| Compound | Space group | Functional | Result |
|---|---|---|---|
| Na2PbNiF8 | Cmmm | r2SCAN+U | electron DOS effective mass 1.2 mₑ; CB effective density of states at room temperature 3.2e+19 per cm³; energy offset of the next same-spin conduction band 0.54 eV; valence band DOS mass 25 mₑ; 300 K effective density of valence-band states N_V 3.1e+21 per cm³; ΔE to next VB (same spin) 0.12 eV |
| CsGdMnO₃ | Cmcm | r2SCAN+U | electron DOS effective mass 0.53 mₑ; CB effective density of states at room temperature 9.6e+18 per cm³; energy offset of the next same-spin conduction band 0.13 eV; hole effective mass 9.3 mₑ; valence band DOS mass 8.4 mₑ; 300 K effective density of valence-band states N_V 6.1e+20 per cm³ |
| C₁₉H₁₅NO₃S | P1̄ | r2SCAN+rVV10 | electron DOS effective mass 6.5 mₑ; CB effective density of states at room temperature 4.2e+20 per cm³; energy distance from the lowest conduction band to the next 0.09 eV; hole effective mass 4.7 mₑ; valence band DOS mass 7.7 mₑ; 300 K effective density of valence-band states N_V 5.4e+20 per cm³ |
| Ag2InGaTe4 | I-4 | r2SCAN+rVV10 | electron DOS effective mass 0.078 mₑ; CB effective density of states at room temperature 5.4e+17 per cm³; energy distance from the lowest conduction band to the next 1.38 eV; hole effective mass 0.48 mₑ; valence band DOS mass 0.59 mₑ; 300 K effective density of valence-band states N_V 1.1e+19 per cm³ |
| TiPN₃ | Amm2 | r²SCAN | electron DOS effective mass 1.9 mₑ; CB effective density of states at room temperature 6.5e+19 per cm³; energy distance from the lowest conduction band to the next 1.72 eV; hole effective mass 1.1 mₑ; valence band DOS mass 3.2 mₑ; 300 K effective density of valence-band states N_V 1.4e+20 per cm³ |
| RbSr₂PuBr₈ | P2/m | r2SCAN+rVV10 | electron DOS effective mass 12 mₑ; CB effective density of states at room temperature 9.9e+20 per cm³; energy offset of the next same-spin conduction band 0.05 eV; energy of the opposite-spin conduction band minimum above the CBM 1.68 eV; valence band DOS mass 19 mₑ; 300 K effective density of valence-band states N_V 2.1e+21 per cm³ |
| C₉H₁₄N₃O₁₀S₃Tb | P1̄ | r2SCAN+rVV10 | electron DOS effective mass 8.0 mₑ; CB effective density of states at room temperature 5.7e+20 per cm³; energy distance from the lowest conduction band to the next 0.00 eV; hole effective mass 9.2 mₑ; valence band DOS mass 7.5 mₑ; 300 K effective density of valence-band states N_V 5.2e+20 per cm³ |
| C₁₃H₁₃N₃O | Pc | r2SCAN+rVV10 | electron DOS effective mass 11 mₑ; CB effective density of states at room temperature 9.5e+20 per cm³; energy distance from the lowest conduction band to the next 0.00 eV; hole effective mass 22 mₑ; valence band DOS mass 19 mₑ; 300 K effective density of valence-band states N_V 2.1e+21 per cm³ |
| C₇H₈O₃S | P2₁2₁2₁ | r2SCAN+rVV10 | electron DOS effective mass 9.6 mₑ; CB effective density of states at room temperature 7.4e+20 per cm³; energy distance from the lowest conduction band to the next 0.00 eV; hole effective mass 5.2 mₑ; valence band DOS mass 7.3 mₑ; 300 K effective density of valence-band states N_V 5e+20 per cm³ |
| PrZr₃F₁₅ | R3m | r²SCAN | electron DOS effective mass 28 mₑ; CB effective density of states at room temperature 3.6e+21 per cm³; energy distance from the lowest conduction band to the next 0.00 eV; hole effective mass 23 mₑ; valence band DOS mass 15 mₑ; 300 K effective density of valence-band states N_V 1.5e+21 per cm³ |
| C₈H₁₀Cl₂N₆Zn | C2/c | r2SCAN+rVV10 | electron DOS effective mass 4.3 mₑ; CB effective density of states at room temperature 2.2e+20 per cm³; energy distance from the lowest conduction band to the next 0.07 eV; hole effective mass 2.2 mₑ; valence band DOS mass 2.6 mₑ; 300 K effective density of valence-band states N_V 1e+20 per cm³ |
| Ba2AcIrO6 | C2/m | r²SCAN | electron DOS effective mass 3.4 mₑ; CB effective density of states at room temperature 1.6e+20 per cm³; energy offset of the next same-spin conduction band 0.03 eV; hole effective mass 3.1 mₑ; valence band DOS mass 3.6 mₑ; 300 K effective density of valence-band states N_V 1.7e+20 per cm³ |